TiWO5 (Amm2, #38), +1.6% uniaxial deformation along [010], cell otherwise fixed | LDA | mean distance to the nearest neighbour: 1.882 Å | shortest distance from W to its first shell of neighbours: 1.819 Å | longest distance from W to its first shell of neighbours: 1.982 Å
Zr5C2N3 (R-3m, #166), at the lattice parameters of Ti5C2N3 | PBEsol | mean distance to the nearest neighbour: 2.117 Å | mean distance from the Zr site to its 6 nearest neighbours: 2.121 Å
GaAl (Pm-3m) | PET-OMAD-S (machine-learned potential) | energy of formation: 0.08 eV/atom
cinnabar (HgS) (P3221), -3% biaxial strain in the (0001) plane, other dimensions held | revPBE+D3(BJ) | mean electron mass: 0.63 m_e; vs experiment: unstrained HgS (β, F-43m): electron mass = 0.028 m_e
TaNbC2 (Cm), +1% uniaxial strain along [001] | PBEsol | density of states within about 0.4 eV of the Fermi level: 0.338 states/eV per atom | energy relative to the unstrained cell: 1.624 meV/atom | uniaxial stress, positive in tension: 4.789 GPa
ordered InSe0.625S0.375 (P3m1, #156) | PBE+D3 (remark: doubtful: it includes the strain energy of another functional's geometry) | energy of formation: -0.58 eV/atom
4H-Cu (P63/mmc, #194) | r²SCAN | lowest optical phonon at the zone centre (negative if imaginary): 82.16 cm⁻¹
PdNiGe2 (P21/m, #11), at the lattice parameters of PdNiSi2 | r²SCAN | computed band gap: 0.00 eV
ordered MnIrSn0.5Si0.5 (Pmn21, #31), -1% (001) biaxial strain | PBE | density of states within about 0.4 eV of the Fermi level: 0.527 states/eV per atom | spin polarisation near the Fermi level: -21.29 % | largest spin moment on one atom: 3.529 μB | energy relative to the unstrained cell: 1.255 meV/atom | mean in-plane stress, positive in tension: -1.066 GPa
RuIr (P4/mmm), on the lattice of NbIr | PBEsol | density of states within about 0.2 eV of the Fermi level: 1.144 states/eV per atom | mean Fermi velocity: 5.748 10⁵ m/s | Drude plasma energy (mean over directions): 8.899 eV | Drude plasma energy (in the basal plane): 9.046 eV | Drude plasma energy (along c): 8.597 eV | resistivity times mean free path, ρλ (mean over directions): 4.176 10⁻¹⁶ Ω m²
AlB2As3 (Cmcm, #63) | LDA (remark: doubtful: it includes the strain energy of another functional's geometry) | energy of formation: 0.45 eV/atom
Ti2GaAl (Pmmm) | LAK | density of states within about 0.2 eV of the Fermi level: 0.685 states/eV per atom
TlGaSSe (R3m, #160) | PET-OMat-S (machine-learned potential) (remark: doubtful: it includes the strain energy of another functional's geometry) | energy of formation: -0.31 eV/atom
ScAl3O6 (Cm, #8) | PBEsol (remark: without LO-TO splitting) | top optical phonon: 791 cm-1
AgGa (Pm-3m, #221), at the lattice parameters of IrGa | LAK | density of states within about 0.2 eV of the Fermi level: 0.304 states/eV per atom | mean Fermi velocity: 10.67 10⁵ m/s
Sn3GeSe8 (C2/m) | rev-vdW-DF2 | volume: 25.4 Å³/atom
InAl2P3 (P3m1, #156), at the lattice parameters of InAl2As3 | PET-OMAD-S (machine-learned potential) | shear modulus (Hill average): 35.56 GPa | Young's modulus (Hill average): 85.12 GPa | elastic constant C11: 99.22 GPa | elastic constant C12: 23.43 GPa | elastic constant C13: 16.66 GPa | elastic constant C33: 109.4 GPa
ZnTe (F-43m) | PBE+D3(BJ) | energy of formation: -0.38 eV/atom; vs experiment: formation enthalpy = -119.2 kJ/mol, or -0.6177 eV/atom (zincblende, 298 K)
Na2MnF6 (Fm-3m, #225) | r²SCAN | volume: 12.1 Å³/atom
Cd2HgF6 (Immm, #71) | PBEsol | volume: 13.5 Å³/atom
ordered Mg0.5Cd0.5S0.5Se0.5 (P3m1, #156) | PW91 | computed band gap: 1.35 eV
YMg2 (P63/mmc) | revPBE | density of states within about 0.4 eV of the Fermi level: 1.060 states/eV per atom
ordered In0.5Al0.5Sb (R3m, #160), +1.5% (0001) biaxial strain | SCAN | volume: 32.6 Å³/atom
Al4SnO8 (C2/m, #12), -1.5% (001) biaxial strain | PBEsol | hole mass (harmonic mean over directions): 3.192 m_e | energy relative to the unstrained cell: 5.176 meV/atom | mean in-plane stress, positive in tension: -5.155 GPa
Sc3AlIn2N6 (P31m) | PBEsol | volume: 13.8 Å³/atom
ordered Hf0.75Zr0.25O2 (Amm2, #38), +1.6% (100) biaxial strain | PBEsol | energy relative to the unstrained cell: 4.749 meV/atom | mean in-plane stress, positive in tension: 4.447 GPa
AgCo (R-3m, #166) | PET-OMat-S (machine-learned potential) | energy of formation: 0.43 eV/atom
Fe4Co5Ni (P4/mmm, #123), +3% axial strain in the [100] direction | r²SCAN | density of states within about 0.2 eV of the Fermi level: 0.510 states/eV per atom | spin polarisation near the Fermi level: -45.08 % | largest spin moment on one atom: 3.003 μB | energy relative to the unstrained cell: 5.389 meV/atom | uniaxial stress, positive in tension: 4.822 GPa
InGaTe3 (Cm, #8) | PBE (remark: doubtful: the gap is so narrow that the bands may be inverted) | hole mass (harmonic mean over directions): 0.424 m_e
ZrGeSi2O8 (P2/m, #10), -2% (100) biaxial strain | PBE | longest distance from Si to its first shell of neighbours: 1.831 Å | strain normal to the (100) plane: 2.148 %
rock-salt LaSb (Fm-3m, #225) | AM05 | density of states within about 0.2 eV of the Fermi level: 0.157 states/eV per atom | mean Fermi velocity: 5.114 10⁵ m/s
MgCd3Zn2S6 (P3m1, #156) | PBE+D3(BJ) (remark: doubtful: it includes the strain energy of another functional's geometry) | energy of formation: -0.88 eV/atom